beta-Al2TiO5 (Cmcm): calculated and measured properties

Formation energy. Calculations give -3.176 eV/atom with MACE-MPA-0 (machine-learned potential), -3.018 eV/atom with SevenNet-l3i5 (machine-learned potential), -3.09 eV/atom with DFT (PBEsol), -3.185 eV/atom with HSE06+D3, -3.329 eV/atom with r²SCANh, -3.293 eV/atom with DFT (r2SCAN), -3.432 eV/atom with SCAN+rVV10, -3.353 eV/atom with the learned potential PET-OMATPES (at r²SCAN's structures), by a learned potential, -3.338 eV/atom with r²SCAN+U, -3.341 eV/atom with r²SCAN+rVV10, -3.441 eV/atom with DFT (LDA), -3.174 eV/atom with PBE0, -3.321 eV/atom with r²SCAN+D3(BJ) and -3.157 eV/atom with hybrid DFT (HSE06). Experiment gives -2607.1 kJ/mol, or -3.3776 eV/atom (formation enthalpy, rhomb, 298 K) and -2625.5 kJ/mol, or -3.4014 eV/atom (formation enthalpy, 298 K).

Poisson's ratio. Calculations give 0.294 with SevenNet-0 (machine-learned potential), 0.281 with HISS, 0.282 with DFT (PBEsol), 0.28 with hybrid DFT (HSE06), 0.28 with DFT (r2SCAN) and 0.277 with MACE-MPA-0 (machine-learned potential). Measurements give 0.3 (300 to 1260 K, mean over range, likely microcracked ceramic) and 0.2.

Density. Calculations give 3.71 g/cm³ with r²SCAN+U, 3.75 g/cm³ with r²SCANh, 3.713 g/cm³ with DFT (PBEsol), 3.72 g/cm³ with DFT (r2SCAN), 3.81 g/cm³ with HSE06+D3, 3.74 g/cm³ with r²SCAN+rVV10, 3.74 g/cm³ with hybrid DFT (HSE06) and 3.74 g/cm³ with PBE0. In the lab it is 3.73 g/cm³ (tielite (pseudobrookite type)), 3.67 g/cm³ (orthorhombic, 298 K), 3.7 g/cm³ and 3.68 g/cm³ (theoretical full density).